DFT results

MACE-MPA-0 (machine-learned potential) predicts that Cd₄MgS₄Te in R3m (under uniaxial strain of -1.2% in the [0001] direction) has a volume of 27.4 Å³ per atom.